When CrY2N (R-3m, No. 166) (+1.5% (0001) biaxial strain) is calculated with r2SCAN, the cell volume per atom is 20.9 Å^3/atom.
We ran PBEsol on CdHgS2 (Cm) and found that its cell volume per atom is 25.0 Å^3/atom.
When Mg3Zn2S3Se2 (R3m) (-1.5% uniaxial strain along [1-100]) is calculated with SevenNet-0 (machine-learned potential), the cell volume per atom is 23.2 Å^3/atom.
We ran AFQMC on strontium triarsenide (C2/m, No. 12) and found that its cohesive energy is 3.290 eV per atom.
We ran PET-OMat-S (machine-learned potential) on MoYGe (P4/nmm, No. 129) (in the unit cell of YTaGe) (remark: without LO-TO splitting) and found that its highest Γ-point phonon frequency is 222 cm-1.
We ran optPBE-vdW on GaInSc2Sr2 (Imma, No. 74) and found that its cell volume per atom is 30.6 Å^3/atom.
When InCdTi10 (C2/m, No. 12) (-3% [100] uniaxial strain) is calculated with r²SCAN+rVV10, the cell volume per atom is 17.5 Å^3/atom.
We ran SevenNet-l3i5 (machine-learned potential) on AlIrNiTi (F-43m, No. 216) (at 8 GPa) and found that its cell volume per atom is 13.3 Å^3/atom.
We ran r2SCAN on Sn2GeSe2S (Cm, No. 8) (remark: doubtful: it relaxed to a cell whose proportions differ from the given one's by over 8%) and found that its cell volume per atom is 26.2 Å^3/atom.
When TiSn2S3Se3 (P3m1, No. 156) (at 1 GPa) is calculated with GLLB-SC, the computed min. direct gap is 0.923 eV.
When In3Al2P2Bi3 (R3m, No. 160) (in the unit cell of In3Al2P2Sb3) is calculated with HSE06, the computed E_gap is 0.00 eV.
We ran PET-OMat-S (machine-learned potential) on SnVTi2 (P4/mmm, No. 123) and found that its lowest optical-branch frequency at the BZ center (negative for an imaginary mode) is 153.7 cm-1.
We ran PBEsol on In4BaGeSi2 (P4/mmm, No. 123) (in the unit cell of BaMg4GeSi2) and found that its computed E_gap is 0.00 eV.
We ran HSE06 on Pd8CuCo (Cmmm, No. 65) (at 6 GPa) and found that its magnetic moment is 0.47 μ_B/atom.
When V2AlC MAX phase (P63/mmc) (-3% uniaxial strain along [11-20]) is calculated with r2SCAN (remark: without LO-TO splitting), the highest Γ-point phonon frequency is 730 cm-1.
We ran PET-OMAD-S (machine-learned potential) on Al2GaPSb2 (P3m1, No. 156) (remark: without LO-TO splitting) and found that its highest Γ-point phonon frequency is 410 cm-1.
We ran HSE03 on ReTi2V9 (Cmmm, No. 65) (+3% (010) biaxial strain) and found that its cell volume per atom is 14.0 Å^3/atom.
We ran HSE06 on In3AlN4 (P-43m, No. 215) and found that its computed min. direct gap is 1.566 eV.
We ran HISS on Al6Rh4NbTa (I4/mmm, No. 139) and found that its cell volume per atom is 14.1 Å^3/atom.
We ran LDA on Zr2SiAsTe2 (P-4m2, No. 115) (+2.25% (001) biaxial strain) (remark: without LO-TO splitting) and found that its highest Γ-point phonon frequency is 335 cm-1.
We ran PBEsol on tungsten digermanide (I4/mmm, No. 139) (-0.5% [110] uniaxial strain) and found that its cell volume per atom is 14.9 Å^3/atom.
We ran r2SCAN on Mg2TeF2 (I4/mmm, No. 139) and found that its N(E) within ~0.2 eV of EF is 0.116 states/eV per atom.
When W3FeV4 (Im-3m, No. 229) is calculated with SCAN (remark: doubtful: it includes the strain energy of another functional's geometry), the enthalpy of formation is -0.07 eV per atom.
We ran r2SCAN on MoNi2Ga (P4/mmm) and found that its basal-plane ρe-ph at 300 K is 18.14 μΩ·cm, its 300 K lattice-scattering resistivity along c is 21.39 μΩ·cm, its dimensionless electron–phonon coupling λel-ph is 0.540 and its electron mean free path λ (300 K) is 5.035 nm.